Calculated properties

elementary step AlH(CH$_{3}$)$_{2}$Cl* + Ir(CO)$_{3}$* → Ir(CH$_{3}$)(CO)$_{3}$* + AlH(CH$_{3}$)Cl* on Al/Ir-terminated IrAl(110) by RPBE//rev-vdW-DF2 (remark: this method puts whole depositions too far uphill; a bond is so stretched that an adsorbate may be little more than its pieces) → reaction energy (each species adsorbed separately) -0.28 eV
Mo(110) with 3.6 F/nm² on the terrace, etch step *MoF2 + *F → MoF3(g) (the Mo is an adatom, and takes F from the terrace), cell area 1.12 nm² by rev-vdW-DF2//r2SCAN+rVV10 (remark: not checked against measurements; a structure isn't fully relaxed; its electronic state is in doubt) → reaction energy (to the adsorbed products, before desorption) 0.74 eV
Cl/NH-terminated β-Si$_{3}$N$_{4}$(0001) (6.0 Cl nm⁻², 6.0 NH nm⁻²), reaction Mo(CO)6 → Mo(CO)5* + CO, supercell area of 1.50 nm² by HSE06-D3(BJ)//r2SCAN+rVV10 (remark: not checked against measurements) → reaction energy (from the separated reactants to the adsorbed products) 0.67 eV, reaction energy (from the separated reactants to the separated products) 0.83 eV, desorption energy of the gaseous product 0.16 eV
hydrogenated amorphous SiCN with 39 atomic percent hydrogen (simulated as Si$_{36}$N$_{22}$C$_{28}$H$_{54}$), reaction Si-H + H2S → Si-SH + H2 of one molecule with one Si-H bond, minimum encountered when sampling such bonds by PBE0-D3(BJ) on r2SCAN+rVV10 geometries (remark: the same calculation in r2SCAN+rVV10 missed its lab check on reaction energies; the glass is a bond-switching model) → reaction energy (from the free gas and the empty glass, with the by-product removed to the gas, negative if favourable) -0.86 eV
methylated amorphous SiO$_{2}$ with 2.8 × 10¹⁴ Si-CH$_{3}$/cm² and 1.4 × 10¹⁴ OH/cm² (SiOCH model), reaction O-H* + Ru(chd)(CO)3 → O-Ru(CO)3(chd·H)* (Ru(chd)(CO)3 = tricarbonyl(1,3-cyclohexadiene)ruthenium), supercell area of 1.45 nm² by HSE06-D3(BJ)//r2SCAN+rVV10 (remark: not checked against measurements; one patch of a glass that a learned potential made; the slab may have a lower form) → reaction energy (from the separated reactants to the adsorbed products) -0.40 eV
amorphous MoO$_{3}$ with 4.1 OH/nm² (model of the native oxide on Mo), reaction MoCl5 → MoCl4* + Cl*, supercell area of 1.46 nm² by HSE06-D3(BJ)//r2SCAN+rVV10 (remark: not checked against measurements; one patch of a glass that a learned potential made) → reaction energy (from the separated reactants to the adsorbed products, with the surface annealed) -1.24 eV
the reaction CH2CCCCH2* → CH2CC* + CH2C* on Ru/Si-terminated CsCl-type RuSi(110) by optB88-vdW//rev-vdW-DF2 (remark: not checked against measurements) → reaction energy (each species adsorbed separately) -0.29 eV
clean TiO$_{2}$-terminated (001) surface of tetragonal SrTiO$_{3}$, etch step NF3(g) → F (on 1 Ti) + NF2 (on 1 Ti), where the NF2 is held only through its F, with no bond from its N to the surface (NF3 breaking its N-F bond), cell area 1.21 nm² by rev-vdW-DF2//r2SCAN+rVV10 (remark: not checked against measurements; a far lower form of the product probably exists) → reaction energy (from the separated reactants to the product) -1.08 eV
Si(100)-(2×1), with one H on each dimer atom, reaction Si-H* + butanal → Si-(butanal·H)*, 1.18 nm² cell by ωB97M-V//r2SCAN+rVV10 (remark: not checked against measurements) → reaction energy (from the separated reactants to the adsorbed products) -1.88 eV
the reaction cyclo[C(CH(CH3)2)CH2CH2C(CH3)CHCH]* → cyclo[C(CH(CH3)2)CHCH2C(CH3)CHCH]* + H* on Ru(0001) by optB88-vdW//rev-vdW-DF2 (remark: not checked against measurements) → reaction energy (each species adsorbed separately) -0.78 eV
non-crystalline Si$_{2}$N$_{2}$O, reaction Si-N + H2 → Si-H + H-N of one molecule with one Si-N bond, one typical 1.75 Å Si–N bond, bonded neighbours: 1 O and 3 N for the target Si, 3 Si for the outgoing N, whose back-bonds lie at 119° and 132° to the bond by rev-vdW-DF2 on r2SCAN+rVV10 geometries (remark: the same calculation in r2SCAN+rVV10 missed its lab check on reaction energies; a learned potential made the glass) → reaction energy (from the free gas and the empty glass, negative if favourable) 1.82 eV
conversion of surface-bound cyclo[C(CH$_{2}$)CHCHCHCH] to cyclo[C(CH)CHCHCHCH] by O adatoms, with OH* as co-product, on Rh(111) by optB88-vdW//rev-vdW-DF2 (remark: not checked against measurements) → reaction energy (each species adsorbed separately) 0.85 eV
reaction Mo(N(CH3)2)4(NH)* → Mo(N(CH3)2)3(NH)* + N(CH3)2* on Mo/N-terminated β-Mo2N(001) by rev-vdW-DF2 (remark: this method puts whole depositions too far uphill) → reaction energy (each species adsorbed separately) -0.98 eV
reaction TiCpCl3* → TiCpCl2* + Cl* on Si-terminated C54-TiSi2(111) by RPBE//rev-vdW-DF2 (remark: this method puts whole depositions too far uphill) → reaction energy (each species adsorbed separately) 0.21 eV
non-crystalline ZrSiO$_{4}$, reaction Zr-O + H2O → Zr-OH + H-O of one molecule with one Zr-O bond, single typical site, bond length 1.99 Å, target Zr coordination: 8 O, leaving O coordination: 1 Si and 1 Zr, angle to the bond at O: 160° by r2SCAN on r2SCAN+rVV10 geometries (remark: the same calculation in r2SCAN+rVV10 missed its lab check on reaction energies; a learned potential made the glass; other bonds change too; the search is unsure in glasses with a metal; the attacked bond doesn't fully break) → reaction energy (from the free gas and the empty glass, negative if favourable) 1.04 eV
surface reaction Al(CH$_{3}$)(ads) + H(ads) → Al(ads) + CH$_{4}$(ads) on Al/Co-terminated CoAl(110) by RPBE//rev-vdW-DF2 (remark: this method puts whole depositions too far uphill) → reaction energy (each species adsorbed separately) 0.94 eV
scission of PH$_{2}$* into PH* and H* on the (100) face of the δ phase of Ni$_{2}$Si terminated by Ni (axes b < a < c) by r2SCAN+rVV10//rev-vdW-DF2 (remark: not checked against measurements) → reaction energy (each species adsorbed separately) 0.14 eV
reaction IrCp(CO)2* + O* → Ir(cyclo[CCHCHCHCH])(CO)2* + OH* on Ir(211) by RPBE//rev-vdW-DF2 (remark: this method puts whole depositions too far uphill; a pose with a barely broken bond is lower) → reaction energy (each species adsorbed separately) -0.53 eV
bare Cu(111), reaction [C4H9O3P]H* + RuCp2 → [C4H9O3P]Ru(C5H5)* + CpH (RuCp2 = bis(cyclopentadienyl)ruthenium) at a full inhibitor layer of butylphosphonic acid (bound by BuPO3H2 → PC4H10O3* + ½ H2; 5.4 per nm²), less one molecule per cell,, 1.48 nm² cell by rev-vdW-DF2//r2SCAN+rVV10 (remark: not checked against measurements; the reference layer relaxed to a lower form) → reaction energy (from the separated reactants to the adsorbed products) 2.17 eV, reaction energy (from the separated reactants to the separated products) 3.53 eV
bare W(110), reaction Mo(CO)6 → Mo(CO)5* + CO* at a full inhibitor layer of aniline (bound by aniline → C6H6N* + ½ H2; 2.0 per nm²), less one molecule per cell,, 1.48 nm² cell by rev-vdW-DF2//r2SCAN+rVV10 (remark: not checked against measurements; other bonds change too) → reaction energy (from the separated reactants to the adsorbed products) -5.60 eV
SiF(a) → F(a) + Si(a) on the CoSi$_{2}$(111) surface terminated by Si by RPBE//rev-vdW-DF2 (remark: not checked against measurements) → reaction energy (each species adsorbed separately) 0.49 eV
the reaction Hf(N(CH3)2)2N* + H* → Hf(N(CH3)2)N* + HN(CH3)2* on Hf/N-terminated HfN(100) by rev-vdW-DF2 (remark: this method puts whole depositions too far uphill; the program warned about an electronic state) → reaction energy (each species adsorbed separately) 1.51 eV
surface step AlH(CH$_{3}$)$_{2}$* + TiF$_{4}$* → AlH(CH$_{3}$)$_{2}$F* + TiF$_{3}$* on the aluminum-terminated (110) face of Al$_{3}$Ti by r2SCAN+rVV10//rev-vdW-DF2 (remark: this method puts whole depositions too far uphill; may include the slab's own magnetism) → reaction energy (each species adsorbed separately) 0.55 eV
clean TiN(100), reaction HCOOH → O2CH* + H* (by O-H scission, with the H going to the surface's N), supercell area of 1.16 nm² by optB88-vdW//r2SCAN+rVV10 (remark: not checked against measurements) → reaction energy (from the separated reactants to the adsorbed products) -1.70 eV
SiClCH2CHCH2* → CH2CHCH2* + SiCl* reaction on silicon-terminated PtSi(011) (axes b < a < c) by RPBE//rev-vdW-DF2 (remark: not checked against measurements) → reaction energy (each species adsorbed separately) 0.27 eV
dissociation of adsorbed CH$_{2}$CH into adsorbed CH$_{2}$ and CH on the Si-terminated NiSi$_{2}$(111) surface by r2SCAN+rVV10//rev-vdW-DF2 (remark: not checked against measurements) → reaction energy (each species adsorbed separately) 1.17 eV
dissociation of cyclic CH(SiI$_{2}$)CHCHCHCH* into (Cp)* + SiI$_{2}$* on Si-terminated Mo$_{3}$Si(110) by RPBE//rev-vdW-DF2 (remark: not checked against measurements) → reaction energy (each species adsorbed separately) 0.04 eV
the reaction SiH3SiHSiH3* → SiH3SiH* + SiH3* on Ni/Si-terminated NiSi(111) by r2SCAN+rVV10//rev-vdW-DF2 (remark: not checked against measurements) → reaction energy (each species adsorbed separately) -0.66 eV
reaction Ru(Me-amd)2* → Ru(CH3NC(CH3)NCH2)(Me-amd)* + H* on Al-terminated RuAl(100), Me-amd: N,N'-dimethylacetamidinate by optB88-vdW//rev-vdW-DF2 (remark: this method puts whole depositions too far uphill) → reaction energy (each species adsorbed separately) -0.17 eV
non-crystalline AlN, reaction Al-N + H2 → Al-H + H-N of one molecule with one Al-N bond, one typical reaction site, bond length 1.97 Å, first shell of the attacked Al: 4 N, of the leaving N: 4 Al at 89°, 107° and 112° to the bond by r2SCAN+rVV10 (remark: this method missed its lab check on reaction energies; a learned potential made the glass; other bonds change too; the search is unsure in glasses with a metal) → reaction energy (from the free gas and the empty glass, negative if favourable) 0.93 eV
H-containing amorphous SiBCN (8 at.% H, simulated as Si$_{28}$B$_{24}$N$_{54}$C$_{8}$H$_{10}$), reaction B-N + NH3 → B-NH2 + H-N of one molecule with one B-N bond, representative site, bond length 1.44 Å, first shell of attacked B: 2 N + 1 C, first shell of leaving N: 2 B + 1 Si at 98° and 129° to the bond by PBE0-D3(BJ) on r2SCAN+rVV10 geometries (remark: the same calculation in r2SCAN+rVV10 missed its lab check on reaction energies; the glass is a bond-switching model; this glass's gap and easiest reactions may be those of defects; the attacked bond doesn't fully break) → reaction energy (from the free gas and the empty glass, negative if favourable) -0.60 eV
the reaction cyclo[CCCHCHCH]* → CHCHCHCC* on Si-terminated NbSi2(10-12) by rev-vdW-DF2 (remark: not checked against measurements; the surface itself rearranges) → reaction energy (each species adsorbed separately) -0.07 eV